DFT results

At the r2SCAN with semicore states level, a Zn atom (bonded to 6 O at 2.03 to 2.37 Å) in a-InGaZnO4 cooled at a rate of 270 × 10¹² K/s (quenched structure 4, no defects) (remark: such values missed their lab check; a learned potential made the glass) shows a quadrupole coupling C_Q of ⁶⁷Zn of 11.5 MHz.

According to RPBE//rev-vdW-DF2, the reaction CH3CHCH2* → CH2CHCH2* + H* on Si-terminated IrSi(011) (axes b < a < c) (remark: not checked against measurements) has a reaction energy (each species adsorbed separately) of -0.10 eV.

At the HSE06 on r2SCAN geometries level, an O atom (bonded to 4 Zn; 3.22 Å from the defect) at interstitial H (charge -1; as H on metal; nearest metals Ga at 1.6 Å, Zn at 2.6 Å, Zn at 2.9 Å, Zn at 3.0 Å and Zn at 3.0 Å) in amorphous InGaZnO_x (In/Ga/Zn molar ratio 1/1/4) (remark: such values missed their lab check; a learned potential made the glass; usually not the lowest form at this charge; the sign means little, as η is near 1) shows a quadrupole coupling C_Q of ¹⁷O of 2.41 MHz.

According to r²SCAN, a Si dangling bond (backed by two Si and one Ge, a model of the Pb1 centre) near the interface of SiO2/Si0.75Ge0.25(001) strained to Si (1.0 Å from interface 1 on the Si0.75Ge0.25 side) (remark: one site in one model; the same calculation in HSE06 failed its lab check on Si and SiC) has a transition level above valence band of Si0.75Ge0.25 (0/-1) of 0.56 eV.

According to ωB97M-V//ωB97X-D3(BJ), the gas-phase dissociation IrOBr⁺ → IrO⁺ + Br (remark: not checked against measurements) has a dissociation energy at 0 K of 2.86 eV.

At the transition-state theory on optB88-vdW//r2SCAN+rVV10 level, the reaction MoCl5 → MoCl5* (between the inhibitors) at a full inhibitor layer of hexanethiol (bound by HexSH → C6H13S* + ½ H2; 6.1 per nm²), less one molecule per cell, on clean (110) facet of W (cell footprint 1.48 nm², gas pressure set to 10 Pa) (remark: not checked against measurements; each molecule is taken to wait as the bound ion; from a constrained structure, not a true saddle; the adsorbed precursor is ionized, so this holds only at about one per cell; the inhibitors move aside, over an unknown barrier; the reference layer relaxed to a lower form; the top may be a constrained point on the way into the layer; with estimated vibrations) shows a log10 of the net rate per site in s⁻¹, ignoring competing reactions (250 °C) of -1.5, a log10 of the net rate per site in s⁻¹, ignoring competing reactions (400 °C) of 1.0 and a log10 of the net rate per site in s⁻¹, ignoring competing reactions (550 °C) of 0.8.

According to PBEsol (partly with r2SCAN force constants) + T-matrix and Boltzmann transport, Hf on Ge's site in rutile GeO2 (P42/mnm) (neutral, 1e20 defects/cm³) (remark: the same calculation in r2SCAN missed its lab check) has a mean phonon-defect scattering rate (1.5 THz) of 22 ns⁻¹, a mean phonon-defect scattering rate (2 THz) of 18 ns⁻¹, a mean phonon-defect scattering rate (3 THz) of 47 ns⁻¹, a mean phonon-defect scattering rate (4 THz) of 110 ns⁻¹, a mean phonon-defect scattering rate (6 THz) of 64 ns⁻¹ and a mean phonon-defect scattering rate (8 THz) of 70 ns⁻¹.

According to rev-vdW-DF2, SiHI2 adsorbed on the (111) face of NiSi terminated by both nickel and silicon and already bearing 2.6 silicon adatoms per square nanometer (simulation cell of 1.16 nm² in the surface plane) (remark: this method missed its lab check on clean surfaces; an adsorbed state may be short-lived) has a change in adsorption energy from the clean surface (positive if weaker) of 0.45 eV.

According to LDA on r2SCAN+rVV10 geometries, a free-standing (100) film of 8 cation layers cut from tetragonal (P42/nmc) Hf0.5Zr0.5O2 (indexed on a 3.6 × 3.6 × 5.2 Å cell, Hf and Zr in alternate planes, bare) (remark: not checked against measurements; the film left that phase as it relaxed, and what it became depends on the search) has an excess energy per surface area (mean of both faces, relative to the crystal) of 1.476 J/m², an energy relative to the bulk monoclinic (P21/c) phase of 511.6 meV per cation and a magnitude of the difference between its faces' vacuum levels of 0.00 eV.

At the r2SCAN+rVV10 level, the reaction O-[C3H9Si]* + MoO2Cl2 → O-MoOCl2(O[C3H9Si])* at a full inhibitor layer of (diethylamino)trimethylsilane (bound by SiMe3(NEt2) + H* → SiC3H9* + C4H11N; 2.7 per nm²) on amorphous Al2O3 surface with an OH density of 7.2 nm⁻² (lateral cell area: 1.11 nm²) (remark: not checked against measurements; one patch of a glass that a learned potential made; the slab has a lower form) shows a transition-state energy (relative to the separated reactants) of 0.81 eV, an activation barrier (from the adsorbed state) of 1.41 eV and a reaction energy (from the separated reactants to the adsorbed products) of -0.51 eV.

At the r2SCAN+rVV10 level, the reaction O-AlMe2* + H2O + H2O → O-AlMe(OH)* + CH4 + H2O (co-reactant's ligand exchange; following O-H* + AlMe3 → O-AlMe2* + CH4; the grafted Al is bonded to one O and one OH of the surface) on α-cristobalite SiO2(101) terminated by 4.9 non-geminal single silanol groups per nm² (1.63 nm² slab cell) (remark: other bonds change too) shows a zero-point correction to the activation barrier (from the adsorbed state) of -0.06 eV and a zero-point correction to the co-adsorption energy of both molecules before reaction of 0.15 eV.

At the binary-encounter-Bethe (BEB) theory on Hartree-Fock orbitals with an ωB97M-V threshold level, gaseous SiI(OMe) (name: iodo(methoxo)silicon) (remark: not checked against measurements) shows a total electron-impact ionization cross section at 70 eV of 12.5 Å², a total electron-impact ionization cross section at 100 eV of 11.8 Å², a total electron-impact ionization cross section at 200 eV of 8.94 Å², a total electron-impact ionization cross section at 500 eV of 5.09 Å² and a total electron-impact ionization cross section at 1000 eV of 3.05 Å².

At the HSE06 ΔSCF on r2SCAN geometries level, a C_O-Ga_i pair in β-gallia (charge +1, on the Ga site with 4 O at 1.84 to 1.87 Å and the O site with 3 Ga at 1.84 to 1.94 Å, atom: Ga with 1 C at 1.82 Å, 3 O at 1.87 to 1.94 Å and 1 Ga at 2.52 Å, part of the defect) (remark: such values missed their lab check, which had only other elements) shows a core-level Ga 2p binding-energy shift (relative to the mean over Ga's sites in the perfect crystal) of 0.03 eV.

According to transition-state theory on HSE06-D3(BJ)//r2SCAN+rVV10, the reaction Si-H* + Zr(NMe2)4 → Si-Zr(NMe2)3* + HNMe2 (ligand exchange on a hydrogen-ended surface) on H/Si0.5Ge0.5(100)-(2×1) with 1 H on every dimer atom (1.22 nm² slab cell) (remark: not checked against measurements; a lower path may exist; one random arrangement of the alloy) has a log10 of the rate constant of crossing the barrier in s⁻¹ (from the adsorbed state, 100 °C) of 6.5, a log10 of the rate constant of crossing the barrier in s⁻¹ (from the adsorbed state, 200 °C) of 7.8, a log10 of the rate constant of crossing the barrier in s⁻¹ (from the adsorbed state, 300 °C) of 8.7 and a log10 of the rate constant of crossing the barrier in s⁻¹ (from the adsorbed state, 400 °C) of 9.3.

According to PBEsol + Landauer transport, the Σ89 (13 3 0)[001] symmetric tilt grain boundary in bcc Mo (remark: the same calculation in r2SCAN missed its lab check) has a specific resistance of 0.706 fΩ m², a mean electron reflection probability of 47.3 % and a Landauer conductance per area of 0.6700 ×10¹⁵ S/m².

At the r2SCAN+rVV10 level, the ligand transfer F* + TiCl4 → Cl* + TiFCl3, which hands Cl to a top Zr atom (originally bonded to 6 F) on (100) surface of β-ZrF4 (lateral cell area of 1.54 nm²) (remark: the saddle may be that of another motion) shows a zero-point correction to the activation barrier (from the adsorbed state) of -0.01 eV and a zero-point correction to the transition-state energy (relative to the separated reactants) of 0.03 eV.

At the r2SCAN+rVV10 level, bulk monoclinic (P21/c) HfO2 (remark: not checked against measurements) shows a volume per cation of 34.14 Å³.

According to r²SCAN, cubic Li2RhGa (F-43m) (remark: not checked against measurements) has a share of the Fermi surface area (open sheets) of 52 %, a share of the Fermi surface area (closed hole pockets) of 37 % and a share of the Fermi surface area (closed electron pockets) of 11 %.

At the B2GP-PLYP-D3(BJ)//ωB97X-D3(BJ) level, the gas-phase dissociation Se(OEt)2 → Se(OEt) + OEt (remark: not checked against measurements; a structure keeps a stray imaginary mode) shows a bond dissociation energy at 0 K of 2.40 eV.

According to transition-state theory with Eckart tunneling on CCSD(T)//ωB97X-D3(BJ), the oxidative addition Ru(CH2CHCHCH2)(CO)2(g) + SiH4(g) → RuH(CH2CHCHCH2)(SiH3)(CO)2(g) (remark: the same calculation in ωB97M-V missed its lab check on rates; in ωB97M-V at 300 °C it's limited by collisions, so only an upper bound; a far lower saddle may exist; overstated, as the saddle lies below the reactants; may be far slower at low pressure; its basis overbinds saddles with such heavy atoms, so the barrier is probably too low) has a log10 of the rate constant in cm³ molecule⁻¹ s⁻¹ (100 °C, high-pressure limit) of -9.4, a log10 of the rate constant in cm³ molecule⁻¹ s⁻¹ (200 °C, high-pressure limit) of -9.3, a log10 of the rate constant in cm³ molecule⁻¹ s⁻¹ (300 °C, high-pressure limit) of -9.3 and a log10 of the rate constant in cm³ molecule⁻¹ s⁻¹ (400 °C, high-pressure limit) of -9.3.

At the LAK on r2SCAN geometries level, an O atom (bonded to 1 In and 3 Zn at 2.01 to 2.10 Å) in amorphous In-Zn mixed oxide with a molar In-to-Zn ratio of 1:5 (quenched structure 2, no defects) (remark: such values missed their lab check; a learned potential made the glass) shows a quadrupole coupling C_Q of ¹⁷O of 2.94 MHz.

At the r2SCAN-D4//ωB97X-D3(BJ) level, the gas-phase dissociative electron attachment e⁻ + RhCp(CO)(PH3) → Rh(CO)(PH3)⁻ + Cp (remark: not checked against measurements) shows a thermochemical threshold energy at 0 K of 2.04 eV.

According to rev-vdW-DF2, SiI3CH2CHCH2 adsorbate on PtSi(011) with Si termination, indexed with axes b < a < c has a zero-point energy change on adsorption of 0.03 eV, a net Bader charge on the adsorbate of -1.04 e, a work function change on adsorption (one adsorbate per 1.58 nm²) of -0.45 eV and a highest harmonic wavenumber of the adsorbate of 2984 cm-1.

According to r²SCAN, 3C-SiC:As (F-43m, 0.926% of Si sites, [As] = 4.5×10²⁰ cm⁻³) (non-SOC calculation, ordered array of neutral impurities, host at its undoped r2SCAN lattice constants) (remark: the same calculation in HSE06 missed its lab check) has a calculated change in the band gap on doping (between the host-like band edges) of -0.009 eV.

According to r²SCAN, an O atom (bonded to 2 In and 2 Ga; 2.92 Å from the defect) at an O vacancy holding one H (charge -1; as H on metal; the missing O was bonded to 3 Ga; nearest metals Ga at 1.4 Å, Zn at 2.0 Å, Ga at 2.3 Å, Zn at 3.0 Å and Ga at 3.2 Å) in amorphous In-Ga-Zn oxide (In:Ga:Zn = 1:2:1) (remark: such values missed their lab check; a learned potential made the glass; metals trap two of the electrons, and in HSE06 such forms are almost never as stable as charge +1) has a quadrupole coupling C_Q of ¹⁷O of 2.30 MHz and a field-gradient asymmetry η of 0.52.

According to r²SCAN, an O atom (bonded to 3 Ga and 1 Zn; 3.20 Å from the defect) at an O vacancy (charge 0; the missing O was bonded to 1 Ga and 3 Zn; nearest metals Zn at 1.4 Å, Ga at 1.6 Å, Zn at 2.0 Å, Zn at 2.0 Å and Ga at 3.1 Å) in amorphous In-Ga-Zn oxide (In:Ga:Zn = 1:3:2) (remark: such values missed their lab check; a learned potential made the glass) has a quadrupole coupling C_Q of ¹⁷O of -2.34 MHz and a field-gradient asymmetry η of 0.57.

According to r2SCAN-D4//ωB97X-D3(BJ), the dissociation of PtOCl2 into PtOCl and Cl in the gas phase (remark: not checked against measurements; a ground state's spin is unsure) has a bond dissociation energy at 0 K of 2.33 eV.

At the transition-state theory on optB88-vdW//r2SCAN+rVV10 level, the reaction [C4H9S]* + MoF6 → F* + [C4H9S]MoF5 at a full inhibitor layer of butanethiol (bound by BuSH → C4H9S* + ½ H2; 5.6 per nm²), less one molecule per cell, on bare TiN(100) (1.78 nm² cell, gas at 10 Pa) (remark: not checked against measurements; from a constrained structure, not a true saddle; the adsorbed precursor is ionized, so this holds only at about one per cell; the products lie above the transition state; the reference layer relaxed to a lower form; the top may be a constrained point on the way into the layer; with estimated vibrations) shows a log10 of the net rate per site in s⁻¹, ignoring competing reactions (250 °C) of -10.8, a log10 of the net rate per site in s⁻¹, ignoring competing reactions (400 °C) of -3.8 and a log10 of the net rate per site in s⁻¹, ignoring competing reactions (550 °C) of 0.7.

At the r²SCAN level, N_i in tetragonal Ru2Al3 (I4/mmm) (p(N2) = 1 bar, compound formation neglected) (remark: not checked against measurements) shows a log10 of the solubility in N atoms per host atom (100 °C) of -10.3, a log10 of the solubility in N atoms per host atom (400 °C) of -7.9 and a log10 of the solubility in N atoms per host atom (800 °C) of -6.8.

According to HSE06, titanium-doped tetragonal-phase Hf0.5Zr0.5O2 (P42/nmc), doping level 18.8% of cation sites (no applied stress, one SQS realization with cell contents Hf13Zr13Ti6O64) (remark: not checked against measurements; the tetragonal cell is distorted, and is tetragonal only on average) has a shortest edge of the pseudocubic cell of 5.037 Å, a middle edge of the pseudocubic cell of 5.050 Å and a longest edge of the pseudocubic cell of 5.272 Å.

According to ωB97M-V//PBE0-D3(BJ), the gas-phase reaction Al(CH3)2F → Al(CH2)F + CH4 (remark: this method missed its lab check on main-group barriers) has an activation enthalpy at 298 K (one step) of 343.1 kJ/mol.

According to scalar-relativistic r2SCAN, an isolated neutral N–Hg atom pair (lowest-lying state found, taken as positive with the positive pole at Hg) has a dipole moment (1.1 Å apart) of 0.10 D, a dipole moment (1.2 Å apart) of 0.90 D, a dipole moment (1.3 Å apart) of 1.61 D, a dipole moment (1.4 Å apart) of 2.18 D, a dipole moment (1.5 Å apart) of 2.63 D and a dipole moment (1.6 Å apart) of 2.99 D.